Calculations on tetragonal BaCuZnAs2 (I-4m2) with MS-B86bl yield a volume of 21.9 Å³ per atom.